| Crystal | Symmetry | System | Theory | Relative DMFT spectral weight of the magnetic ions at the poorer gap edge (taken as 0 for no gap or a gap set by a wide band) [%] |
|---|---|---|---|---|
| CoNi6Ga | P4/mmm | double counting: fixed, bands: pbesol, kelvin: 600 | PBEsol+DMFT at 600 K with a fixed double counting | 0.00 |